{"compound": "CaMg₅Ag₂", "space_group": "Immm", "system": "(100) surface plane, film thickness 9.0 Å", "method": "r2SCAN meta-GGA", "⟨d_NN⟩ [Å]": 2.860, "film thickness t from the outermost nuclear positions [Å]": 7.778, "closest atom–atom distance [Å]": 2.787}
{"compound": "TiRuO₃", "space_group": "P2₁/m", "system": "(110) surface plane, film thickness 10.8 Å", "method": "HSE06 hybrid DFT", "⟨d_NN⟩ [Å]": 1.918, "film thickness t from the outermost nuclear positions [Å]": 10.25, "closest atom–atom distance [Å]": 1.813}
{"compound": "Ti₄C₂AsP", "space_group": "P6̄m2", "system": "(112̄0) surface plane, film thickness 7.8 Å", "method": "r2SCAN meta-GGA", "⟨d_NN⟩ [Å]": 2.179, "film thickness t from the outermost nuclear positions [Å]": 7.116, "closest atom–atom distance [Å]": 2.041}
{"compound": "TiNbV", "space_group": "P4/nmm", "system": "(110) surface, 8.9 Å film", "method": "r2SCAN meta-GGA", "⟨d_NN⟩ [Å]": 2.552, "film thickness t from the outermost nuclear positions [Å]": 6.802, "closest atom–atom distance [Å]": 2.331}